{"formula": "wurtzite AlN co-doped with Ca (4.17% of cation sites) and Ta (2.08% of cation sites)", "case": "relaxed lattice parameters and positions (zero stress), one Al45Ca2TaN48 SQS, no configurational averaging", "xc": "r2SCAN+rVV10", "remark": "this method missed its lab check", "kt^2 [%]": 8.0}
{"formula": "GB diffusion of Au in the Σ5 (310)[001] symmetric tilt GB of fcc Cu", "xc": "GGA-PBEsol", "remark": "the same calculation in r2SCAN missed its lab check", "energy of substitutional Au above the most favourable Au configuration there [eV]": 0.00, "substitutional gold–copper vacancy pair energy relative to the most stable gold state there [eV]": 0.69, "energy of the Au interstitial/interstitialcy relative to the lowest-energy Au configuration there [eV]": 0.28}
{"formula": "TiN(100) (clean surface)", "case": "reaction HfCl4 → HfCl3* + Cl* at a full inhibitor layer of bis(dimethylamino)dimethylsilane (bound by SiMe2(NMe2)2 → SiC4H12N* + C2H6N*; 1.1 per nm²), A = 1.78 nm² per cell", "xc": "r2SCAN+rVV10", "remark": "not checked against measurements; its electronic state is in doubt", "activation energy from the adsorbed state [eV]": 0.66}
{"formula": "dissociation of adsorbed BH2 into adsorbed BH and H on Ru(0001)", "xc": "harmonic transition-state theory on r2SCAN+rVV10//rev-vdW-DF2", "remark": "the same calculation in rev-vdW-DF2 missed its lab check on barriers", "lg(k_fwd/s⁻¹) at 200 °C": 11.8, "lg(k_fwd/s⁻¹) at 300 °C": 12.2, "lg(k_fwd/s⁻¹) at 400 °C": 12.5, "log10 of the reverse rate constant in s⁻¹ at 300 °C, per site at unit coverages": 11.3}
{"formula": "3C-gallium monophosphide", "case": "defect pair of a nitrogen atom occupying a phosphorus lattice site and a hydrogen interstitial defect, lowest-energy configuration for each charge state", "xc": "DD-r2SCAN", "remark": "not checked against measurements", "trace of the relaxation volume tensor for q = -1, EF at the VBM [Å3]": -18.6, "trace of the relaxation volume tensor for q = -1, EF at the CBM [Å3]": -15.7, "biaxial strain coefficient of the defect formation energy ((001) plane, tensile positive), lowest value over all orientations, charge state -1, Fermi energy at the valence-band edge [meV/%]": 117, "maximum dE_f/dε over defect orientations for biaxial tensile strain in the (001) plane, q = -1, EF at the VBM [meV/%]": 128, "rate of change of the formation energy with uniaxial-stress tensile strain along [110], q = -1, Fermi energy at the valence band edge, lowest value over orientations [meV/%]": 52, "upper limit over orientations of the formation energy vs. tensile strain slope, uniaxial stress along [110], charge -1, Fermi energy at the valence band edge [meV/%]": 73}
{"formula": "gas-phase reaction Ag(EtCp) → Ag + EtCp", "xc": "a collision-limit estimate on r2SCAN-D4//PBE0-D3(BJ)", "remark": "not checked against measurements", "upper limit of log10 k∞ (k∞ in s⁻¹) at 200 °C": 1.2, "upper limit of log10 k∞ (k∞ in s⁻¹) at 300 °C": 3.9, "upper limit of log10 k∞ (k∞ in s⁻¹) at 400 °C": 5.7}
{"formula": "[Si(C3H2O4)(OH)4]²⁻(aq)", "case": "trigonal bipyramidal, singlet, ligand bound by 1 carboxyl O; ligand, in any protonation state: malonate", "xc": "ωB97M-V/SMD//B3LYP-D4 with 12 explicit outer waters", "remark": "a species often fell apart among outer waters", "total charge on the outer waters from IAO population analysis [e]": -0.44}
{"formula": "m-hafnium(IV) oxide", "case": "tungsten atom occupying a hafnium lattice site, M_tot = 2 μ_B at q = -2, M_tot = 1 μ_B at q = -3, metastable state at q = -2", "xc": "HISS", "remark": "one charge is never the lowest (negative U); the same atoms are lower as another defect", "mass-weighted lattice relaxation ΔQ between the -2 and -3 charge states [amu^½ Å]": 9.09, "largest atomic displacement between the -2 and -3 charge states [angstrom]": 1.24}
{"formula": "reaction MoH2Cp2* + O* → MoH2(cyclo[CCHCHCHCH])(Cp)* + OH* on Mo(110) precovered with 11.4 O per nm²", "case": "in-plane cell area 1.75 nm²", "xc": "rev-vdW-DF2", "remark": "this method missed its lab check on clean surfaces' barriers; the layer rearranges into a lower form than its reference; the layer has a lower arrangement that the search missed; the layer rearranges into a higher form than its reference, and a lower one may exist", "activation energy relative to the separately adsorbed reactants [eV]": 1.44}
{"formula": "underdense amorphous InGaZnO4 of density 5.53 g/cm³", "case": "O atom (bonded to 2 In and 1 Ga; 3.48 Å from the defect) at interstitial H (charge -1; as a hydroxyl; nearest metals Zn at 2.3 Å, Zn at 2.4 Å, Ga at 3.0 Å, In at 3.0 Å and Zn at 3.0 Å)", "xc": "LAK on r2SCAN geometries", "remark": "such values missed their lab check; a learned potential made the glass; metals trap two of the electrons, and in HSE06 such forms are almost never as stable as charge +1; includes a lasting rearrangement of the glass", "C_Q(¹⁷O) [MHz]": 4.90}
{"formula": "dimerized Si(100) (2×1) with one Si-H bond on every dimer atom vs. a-SiO2 with [OH] = 4.1 nm⁻²", "case": "initial uptake of HfCl4 after the inhibitor acetic acid (100 Pa; a layer with a one-molecule gap in each cell wherever it stays), P_prec = 10 Pa", "xc": "transition-state theory on r2SCAN+rVV10 (no better than guessing on published processes)", "remark": "this method missed its lab check on sticking probabilities; first steps on ideal surfaces, not a film's selectivity; one patch of a glass that a learned potential made; the limits are for a further step that takes 1 s or no time; the slab has a lower form; this approach missed its lab check on selectivity; uptake on SiO2 may be too low", "lower bound of the common logarithm of the H-terminated Si to SiO2 uptake-rate ratio at T = 150 °C": -20.1, "lower bound of the common logarithm of the H-terminated Si to SiO2 uptake-rate ratio at T = 250 °C": -16.9, "upper bound on log₁₀[r_uptake(H-terminated Si)/r_uptake(SiO2)] at T = 150 °C": -13.7, "upper bound on log₁₀[r_uptake(H-terminated Si)/r_uptake(SiO2)] at T = 250 °C": -11.7}
{"formula": "gaseous ZrCl4(NHMe2)", "case": "name: tetrachloro(dimethylamine)zirconium", "xc": "binary-encounter-Bethe (BEB) theory on Hartree-Fock orbitals with an ωB97M-V threshold", "remark": "not checked against measurements; Hartree-Fock's electronic state may differ from DFT's", "peak value of the total electron ionisation cross-section Q_ion [Å²]": 23.2, "E(σ_max) for electron-impact ionization [eV]": 74}
{"formula": "single-silanol-terminated (101) surface of α-cristobalite SiO2 with a hydroxyl density of 4.9 nm⁻²", "case": "etch step (*O)3SiF + SF4(g) → (*O)2SiF2 + *OSF3 (SF4 breaking the Si-O back bond), simulation cell of 1.63 nm²", "xc": "transition-state theory on HSE06-D3(BJ)//r2SCAN+rVV10 with a CCSD(T) cluster correction", "remark": "r2SCAN+rVV10 missed its lab check on barriers", "decadic logarithm of the barrier-crossing frequency per vacant site in s⁻¹ from the gas at 1 Torr and 25 °C": -15.7, "decadic logarithm of the barrier-crossing frequency per vacant site in s⁻¹ from the gas at 1 Torr and 250 °C": -8.8, "decadic logarithm of the barrier-crossing frequency per vacant site in s⁻¹ from the gas at 1 Torr and 600 °C": -4.9, "log10(k/s⁻¹) for barrier crossing from the adsorbed state at 25 °C": -12.2, "log10(k/s⁻¹) for barrier crossing from the adsorbed state at 250 °C": -2.0, "log10(k/s⁻¹) for barrier crossing from the adsorbed state at 600 °C": 3.4}
{"formula": "the gas-phase protolysis IrF6 + HN(CH3)2 → Ir(N(CH3)2)F5 + HF", "xc": "transition-state theory with Eckart tunneling on ωB97M-V//ωB97X-D3(BJ)", "remark": "this method missed its lab check on rates; needs a change of spin, so may be far slower; strong spin-orbit coupling is left out", "common logarithm of the quartet-path rate coefficient (cm³ molec⁻¹ s⁻¹) in the high-pressure limit (HPL) at 100 °C": -13.0, "common logarithm of the quartet-path rate coefficient (cm³ molec⁻¹ s⁻¹) in the high-pressure limit (HPL) at 200 °C": -12.8, "common logarithm of the quartet-path rate coefficient (cm³ molec⁻¹ s⁻¹) in the high-pressure limit (HPL) at 300 °C": -12.7, "common logarithm of the quartet-path rate coefficient (cm³ molec⁻¹ s⁻¹) in the high-pressure limit (HPL) at 400 °C": -12.5}
{"formula": "clean Co(0001)", "case": "reaction [C6H5N]H* + MoO2Cl2 → [C6H5N]MoO2Cl* + HCl at a full inhibitor layer of aniline (bound by aniline → C6H6N* + ½ H2; 2.0 per nm²), A = 1.47 nm² per cell", "xc": "optB88-vdW//r2SCAN+rVV10", "remark": "not checked against measurements", "reaction energy to the adsorbed products, relative to the separated reactants [eV]": -1.67}
{"formula": "[1-10] symmetric tilt grain boundary Σ17(223) of body-centred cubic Ta", "xc": "r²SCAN", "remark": "not checked against measurements; may depend on the cell's size", "separation work [J/m²]": 4.73}
{"formula": "charge-compensated Al-doped HfO2, space group Pbcn (No. 60), 6.25% cation-site doping, 1.56% of O sites vacant", "case": "epitaxially strained to the (111) plane of the polar phase at +1% biaxial strain, in its own lowest-energy orientation, single Hf30Al2O63 SQS", "xc": "r2SCAN+rVV10", "remark": "not checked against measurements", "relative energy with respect to the ferroelectric Pca2_1 film [meV per formula unit]": 46.4}
{"formula": "pseudomorphically strained Mg thin film on an adsorbate-free Ti-terminated TiN(111) substrate", "case": "3 ML", "xc": "r2SCAN+rVV10", "remark": "the slab's magnetism may be an artefact", "Φ [eV]": 3.95, "shortest interfacial bond length to substrate Ti [angstrom]": 3.02, "surface-layer spin moment per atom, magnitude, from Hirshfeld analysis [Bohr magnetons]": 0.00}
{"formula": "gas-phase reaction SiCl3(CH2CH2CH3) + Si(OH)3(Si(OH)3) → Si(OH)3(SiCl2(CH2CH2CH3)) + SiCl(OH)3", "case": "second reactant: a molecular model of an oxygen vacancy, which is an Si-Si bond; surface modeled: silica", "xc": "transition-state theory with Eckart tunneling on PW6B95-D3(BJ)//ωB97X-D3(BJ)", "remark": "not checked against measurements; another of the model's groups binds in the highest saddle, which may lie too low", "log10(k∞/cm³ molecule⁻¹ s⁻¹) at 100 °C": -44.3, "log10(k∞/cm³ molecule⁻¹ s⁻¹) at 200 °C": -38.7, "log10(k∞/cm³ molecule⁻¹ s⁻¹) at 300 °C": -35.0, "log10(k∞/cm³ molecule⁻¹ s⁻¹) at 400 °C": -32.4}
{"formula": "amorphous mixed oxide of indium, gallium and zinc in the atomic proportions 1:4:1", "case": "O atom (bonded to 3 Ga; 3.30 Å from the defect) at an O vacancy (charge 0; the missing O was bonded to 1 In and 2 Ga; nearest metals Ga at 1.3 Å, Ga at 1.7 Å, In at 2.5 Å, Ga at 3.1 Å and Ga at 3.4 Å)", "xc": "LAK on r2SCAN geometries", "remark": "such values missed their lab check; a learned potential made the glass", "C_Q(¹⁷O) [MHz]": 3.92}
{"formula": "the gas-phase insertion SiH2I2 + SiH2 → SiH2ISiH2I", "xc": "PBE0-D3(BJ)//ωB97X-D3(BJ)", "molar reaction enthalpy ΔrH at T = 298 K [kJ/mol]": -255.6}
{"formula": "diamond-cubic germanium", "case": "substitutional hafnium, uncharged defect, hafnium relaxed away from the ideal site, effectively an interstitial with an adjacent vacancy", "xc": "PBEsol (partly with r2SCAN force constants) + T-matrix and Boltzmann transport", "remark": "the same calculation in r2SCAN missed its lab check; rough, as its electronic state depends on the k-points; the host's gap nearly or wholly closes in this functional; rough, as an atom is too loosely held to be harmonic; sensitive to a small gap between the defect's levels", "phonon thermal conductivity at 300 K and a defect density of 1 × 10¹⁷ cm⁻³ [W m⁻¹ K⁻¹]": 48.8, "phononic thermal conductivity at 300 K with 1 × 10¹⁸ defects per cubic centimeter [W m⁻¹ K⁻¹]": 43.9, "κ_lat(300 K) at a defect concentration of 1×10¹⁹ cm⁻³ [W m⁻¹ K⁻¹]": 29.4, "lattice thermal conductivity κL (300 K, 1e20 defects/cm³) [W m⁻¹ K⁻¹]": 10.3}
{"formula": "bond scission of adsorbed CH2OH that gives CH2* and OH* on the Si-terminated (111) surface of NiSi2", "xc": "rev-vdW-DF2", "dTS(C-O), breaking bond [angstrom]": 1.89, "TS imaginary mode frequency with a frozen slab (absolute value) [cm⁻¹]": 460, "Bader charge on the adsorbate in the transition state (net) [e]": -1.02, "ΔE_ZPE‡ for the forward reaction [eV]": -0.08}
{"formula": "gas-phase reaction In(nPr)Cl2 → InHCl2 + propene", "xc": "ωB97M(2)//PBE0-D3(BJ)", "remark": "not checked against measurements", "ΔH(298 K) of reaction [kJ/mol]": 109.7}